Simulation summary

crystal; system; method; remark; result
polar orthorhombic (Pca21) Hf0.5Zr0.5O2 with Ba on 3.12% of the cation sites and compensating vacancies on 1.56% of the O sites; fully relaxed, single Zr16Hf15BaO63 SQS; DFT (PBEsol); -; "mean static relative permittivity at constant strain 24.7; κ along the long axis a (static, fixed strain) 21.8; static dielectric tensor component ε_22 at constant strain 26.3; static dielectric constant along the polar c axis at fixed strain 25.8"
polar orthorhombic (Pca21) Hf0.5Zr0.5O2 with Be on 3.12% of the cation sites and compensating vacancies on 1.56% of the O sites; (111) thin film under -2% biaxial strain, one quasirandom Zr16Hf15BeO63 supercell; r2SCAN+rVV10; not checked against measurements; "mean static relative permittivity at constant strain 22.4; through-thickness static dielectric constant at fixed strain 23.2; mean electronic dielectric constant 4.84; κ along the long axis a (static, fixed strain) 19.7; static dielectric tensor component ε_22 at constant strain 23.1; static dielectric constant along the polar c axis at fixed strain 24.5"
rutile TiO2; (111) film at 50% of the full misfit strain on MoO2, space group C2/c, ideal rutile axes with a ≤ b, single domain, T = 0 K, constant strain; r2SCAN+rVV10 with PBEsol's Born charges and ε∞; "this method missed its lab check; undoped rutile TiO2 comes out much too soft"; "average static dielectric constant 160; out-of-plane ε(0) 177; total (electronic + ionic) dielectric constant along a 116; zero-frequency dielectric constant for E ∥ b 116; static relative permittivity along the c axis 248"
vacancy-compensated Lu-doped ZrO2 (monoclinic, P21/c) with 6.25% Lu on cation sites and 1.56% vacancies on O sites; +2% biaxial strain relative to the polar phase's (111) plane, lowest-energy orientation for this phase, one Zr30Lu2O63 SQS cell; r2SCAN+rVV10; not checked against measurements; "mean static relative permittivity at constant strain 20.8; ε_⊥ at constant strain (long axis ≈55°, twofold axis ≈55° to the film normal, normal within the obtuse monoclinic angle) 21.2; mean electronic dielectric constant 4.95; minimum principal value of the static relative permittivity tensor at fixed strain 18.0; intermediate principal clamped static permittivity ε^S 21.5; largest principal static ε_r at constant strain 22.8"
Pca2_1 HfO2:Si with 6.25% Si on the cation sublattice and 1.56% uncompensated O vacancies on the O sublattice; fully relaxed, single Hf30Si2O63 SQS; DFT-LDA; not checked against measurements; "mean static relative permittivity at constant strain 22.7; mean electronic dielectric constant 5.36; κ along the long axis a (static, fixed strain) 19.0; static dielectric tensor component ε_22 at constant strain 25.1; static dielectric constant along the polar c axis at fixed strain 24.0"
coherent rutile TiO2/GeO2 multilayer with periodic (100) stacking; 1 and 1 cation planes in turn, stress-free, space group Cmmm, the ideal rutile cell's axes, single domain at 0 K and fixed strain; DFT (PBEsol); "the same calculation in r2SCAN+rVV10 missed its lab check; undoped rutile TiO2 comes out much too soft"; "average static dielectric constant 81.3; out-of-plane static dielectric constant 32.4; total (electronic + ionic) dielectric constant along a 32.4; zero-frequency dielectric constant for E ∥ b 32.4; static relative permittivity along the c axis 179"
vacancy-compensated Sc-doped ZrO2 (monoclinic, P21/c) with 6.25% Sc on cation sites and 1.56% vacancies on O sites; +1% biaxial strain relative to the polar phase's (001) plane, lowest-energy orientation for this phase, one Zr30Sc2O63 SQS cell; DFT-LDA; not checked against measurements; "mean static relative permittivity at constant strain 19.7; static relative permittivity perpendicular to the film plane, strain held fixed, long axis along the normal and twofold axis lying in the plane 16.4; mean electronic dielectric constant 5.26; minimum principal value of the static relative permittivity tensor at fixed strain 16.2; intermediate principal clamped static permittivity ε^S 21.0; largest principal static ε_r at constant strain 21.8"
P42/nmc-phase ZrO2 with 6.25% La cation substitution, charge-compensated by vacancies on 1.56% of O sites, plus uncompensated vacancies on another 3.12% of O sites; fully relaxed, single Zr30La2O61 SQS; HSE06 hybrid DFT; the same calculation in r2SCAN+rVV10 missed its lab check; "mean static relative permittivity at constant strain 50.6; minimum principal value of the static relative permittivity tensor at fixed strain 21.8; intermediate principal clamped static permittivity ε^S 54.0; largest principal static ε_r at constant strain 76.2"
polar orthorhombic (Pca21) Hf0.5Zr0.5O2 with Al on 3.12% of the cation sites, Ga on 3.12% of the cation sites and compensating vacancies on 1.56% of the O sites; stress-free, one quasi-random Hf15Zr15AlGaO63 cell; r2SCAN+rVV10; -; "mean static relative permittivity at constant strain 24.8; κ along the long axis a (static, fixed strain) 20.4; static dielectric tensor component ε_22 at constant strain 25.4; static dielectric constant along the polar c axis at fixed strain 28.7"
P21/c-Hf0.5Zr0.5O2; -2% biaxial strain relative to the polar phase's (011) plane, lowest-energy orientation for this phase, one Hf16Zr16O64 SQS cell; DFT-LDA; not checked against measurements; "mean static relative permittivity at constant strain 20.1; static permittivity normal to the film (at fixed strain, with its long axis at about 45° to the film's normal, its twofold axis in the film's plane and the normal within its acute angle) 18.2; mean electronic dielectric constant 5.12; minimum principal value of the static relative permittivity tensor at fixed strain 15.9; intermediate principal clamped static permittivity ε^S 20.4; largest principal static ε_r at constant strain 24.1"
RP-structured Sr5Ti4O13; (001) film clamped to the lattice of SrMoO3, space group Cmc21, the ideal Ruddlesden-Popper cell's axes a ≤ b, single domain at 0 K and fixed strain; DFT-LDA; "the same calculation in r2SCAN+rVV10 missed its lab check; the cell is polar, so this may be a frozen ferroelectric's response"; "average static dielectric constant 88.9; out-of-plane ε(0) 34.5; total (electronic + ionic) dielectric constant along a 116; zero-frequency dielectric constant for E ∥ b 116; static relative permittivity along the c axis 34.5"
SrTiO3 with the perovskite structure; (110) film clamped to the lattice of SrIrO3, space group Cc, pseudocubic axes a ≤ b, single domain at 0 K and fixed strain; DFT-LDA; "the same calculation in r2SCAN+rVV10 missed its lab check; a very soft mode makes the permittivity uncertain normal to the film; the cell is polar, so this may be a frozen ferroelectric's response; omits the quantum motion that keeps real SrTiO3 non-polar"; "average static dielectric constant 520; out-of-plane ε(0) 424; total (electronic + ionic) dielectric constant along a 630; zero-frequency dielectric constant for E ∥ b 630; static relative permittivity along the c axis 306"
vacancy-compensated Sc-doped ZrO2 (monoclinic, P21/c) with 12.5% Sc on cation sites and 3.12% vacancies on O sites; fully relaxed, single Zr28Sc4O62 SQS; r2SCAN+rVV10; -; "mean static relative permittivity at constant strain 18.9; minimum principal value of the static relative permittivity tensor at fixed strain 16.2; intermediate principal clamped static permittivity ε^S 19.8; largest principal static ε_r at constant strain 20.8"
rutile TiO2 supercell (8 formula units) with 1 Zr substituting for Ti; (110) epilayer, in-plane biaxial strain 0%, space group C2/m, rutile prototype axes a ≤ b, monodomain, strain clamped, T = 0 K; DFT (PBEsol); "the same calculation in r2SCAN+rVV10 missed its lab check; for one orientation of the dopants; undoped rutile TiO2 comes out much too soft"; "average static dielectric constant 236; out-of-plane ε(0) 223; total (electronic + ionic) dielectric constant along a 195; zero-frequency dielectric constant for E ∥ b 195; static relative permittivity along the c axis 318"
vacancy-compensated Be-doped ZrO2 (monoclinic, P21/c) with 3.12% Be on cation sites and 1.56% vacancies on O sites; 0% biaxial strain relative to the polar phase's (111) plane, lowest-energy orientation for this phase, one Zr31BeO63 SQS cell; r2SCAN meta-GGA; "not checked against measurements; the monoclinic phase is strongly distorted"; "mean static relative permittivity at constant strain 27.4; strain-clamped static permittivity along the film normal, long axis at ~55° and twofold axis at ~55° to the normal, normal within its acute angle 23.8; mean electronic dielectric constant 4.77; minimum principal value of the static relative permittivity tensor at fixed strain 18.0; intermediate principal clamped static permittivity ε^S 25.4; largest principal static ε_r at constant strain 38.9"
B1 MgO; monodomain I4/mmm phase under +1% (001) epitaxial strain, pseudocubic axes chosen so that a ≤ b, 0 K, lattice vectors fixed; DFT (PBEsol); "not checked against measurements; r2SCAN+rVV10 misses the rise in permittivity seen in real (Be,Mg)O films"; "average static dielectric constant 10.7; out-of-plane ε(0) 9.23; total (electronic + ionic) dielectric constant along a 11.4; zero-frequency dielectric constant for E ∥ b 11.4; static relative permittivity along the c axis 9.23"